DFT results

| compound | symmetry | system | method | remark | result |
|---|---|---|---|---|---|
| SrPb2Bi | P4/mmm, #123 | (110) plane strained biaxially by -1.6% | vdW-DF-C09 | - | density of states within about 0.2 eV of the Fermi energy 0.568 states/eV per atom; average Fermi velocity 6.207 10⁵ m/s; strain energy 3.870 meV/atom; mean in-plane stress (negative in compression) -1.336 GPa |
| ZrSnS3Se | C2/m, #12 | - | r²SCAN | - | cell parameter a 12.90 Å; lattice parameter b 7.502 Å; c-axis length 7.389 Å; density ρ 4.320 g cm⁻³; average nearest-neighbor distance 2.588 Å; conventional unit-cell parameter β 124.1 deg |
| RbCdYBr5Cl | P1 | -1% uniaxial strain along [001] | HSE06 | - | calculated minimum vertical band gap 4.647 eV |
| TaIrRhZn | I-4m2 | +1.5% uniaxial strain along [001] | PBEsol | - | wavenumber of the lowest-lying optical phonon at the Brillouin zone centre (negative if imaginary) 130.8 cm⁻¹ |
| Al5N2P3 | R3m | - | HSE06 | - | calculated minimum vertical band gap 0.636 eV |
| Nb2SiP | P4mm, #99 | - | PBEsol | without LO-TO splitting | highest-frequency Γ mode without LO–TO splitting 365 cm⁻¹ |
| Co4Ga3Ge | P4/mmm, #123 | +1% strain applied along the [110] axis | PBEsol+DMFT | - | maximum dynamically screened moment of a d shell in the paramagnetic state 0.309 μ_B; max. d-shell μ_inst 1.382 μ_B; quasiparticle mass enhancement factor m*/mb 1.576 |
| CaMgBiH | P4/nmm, #129 | - | PBEsol | - | C44 28.06 GPa; VRH Poisson's ratio 0.228; longitudinal wave velocity of the polycrystalline aggregate 3.737 km s⁻¹; transverse sound velocity vt of the polycrystalline aggregate 2.219 km s⁻¹; Debye temperature (elastic) 264.0 K |
| CaMgTl2Br3Cl3 | P1, #1 | - | PBEsol | doubtful: the cells may differ in a second way, such as a distortion that only some of them made, so their differences needn't come from the stated change | mean electronic dielectric constant ε∞ 3.978 |
| BaSrCa2Ni4Si4 | I4mm, #107 | - | OFR2 | - | formation enthalpy -0.53 eV per atom |
| Pb6SSe5 | C2/m, #12 | (100) plane strained biaxially by +1% | r²SCAN | without LO-TO splitting | highest-frequency Γ mode without LO–TO splitting 164 cm⁻¹ |
| Al3P2As | P3m1, #156 | - | PBEsol | without LO-TO splitting | highest-frequency Γ mode without LO–TO splitting 434 cm⁻¹ |
| CaRu2S4O2 | C2, #5 | - | PBEsol | doubtful: the cell and its end members may not have kept one structure | enthalpy of mixing ΔH_mix from the P-31m end members CaRu2O6 and CaRu2S6 116.8 meV/atom |
| ZnSnBi2 | I-42d | +1.5% uniaxial strain along [001] | PBEsol | - | cell volume per atom 34.2 Å3/atom |
| LiICl2 | P63/mmc, #194 | - | PBEsol+D4 | without LO-TO splitting | highest-frequency Γ mode without LO–TO splitting 305 cm⁻¹ |
| ZrTi2Ni3Si3 | P3m1, #156 | - | SCAN+rVV10 | - | hole effective mass mh* harmonically averaged over directions 1.014 mₑ |